rutile O$_{2}$Ti, mercury substituting for titanium (Hg$_{Ti}$), total magnetization (μB): 1 for q = +1, 0 for q = 0 by HSE06 (remark: one charge is never the lowest (negative U); depends on the cell's size; such energies were too low in their lab check) → E$_{em}$^vert (e⁻ capture, initial q = +1) 1.61 eV, vertical optical ionization energy, electron to the conduction band, initial charge state 0 3.41 eV